W(110) + (2×1)-O(3-fold hollow) at θ = 1/2, reaction MoO2Cl2 → MoO2Cl* + Cl* at a full inhibitor layer of (dimethylamino)trimethylsilane (bound by SiMe3(NMe2) → SiC3H9* + C2H6N*; 1.2 per nm²), 1.70 nm² cell / r²SCAN+rVV10 (remark: not checked against measurements) / reaction energy (from the separated reactants to the adsorbed products) -2.56 eV